CuLa3GeSe7 (P6_3, hexagonal) was studied in r2SCAN+rVV10, where its shear modulus equals 30.4 GPa, its Young's modulus equals 77.6 GPa, its Poisson ratio equals 0.28, its density equals 6.00 g/cm³, its hydrostatic bulk modulus equals 58.0 GPa and its universal anisotropy index equals 0.07.
AlCo3Y2Ge4 (P-4m2, tetragonal) was studied in r2SCAN meta-GGA, where its formation energy equals -0.51 eV per atom.